non-crystalline InGaZnO4, O atom (bonded to 1 In, 1 Ga and 1 Zn; 2.84 Å from the defect) at interstitial H (charge -1; as H on metal; nearest metals In at 1.8 Å, In at 2.0 Å, Ga at 2.7 Å, Zn at 2.7 Å and Zn at 3.0 Å); DFT-r2SCAN (remark: not checked against measurements; a learned potential made the glass; usually not the lowest form at this charge; includes a lasting rearrangement of the glass; without the cell's charged background, about 0.2 eV higher per unit of positive charge; with the core hole its sign may differ); initial-state O 1s binding-energy shift (relative to its element's mean in the defect-free film) -0.55 eV; initial-state O 1s binding-energy shift (relative to the same atom without the defect) -0.06 eV
SiO2 (amorphous, dried, strained exposed Si, 1.4 free OH/nm²), reaction MoO2Cl2 → MoO2Cl2* (in which the surface's O-Si bond parts) at a full inhibitor layer of butanethiol (bound by BuSH → C4H9S* + H*; 0.7 per nm²), 1.45 nm² supercell; r²SCAN+rVV10 (remark: not checked against measurements; one patch of a glass that a learned potential made; the slab has a lower form); reaction energy (from the separated reactants to the adsorbed products) -1.60 eV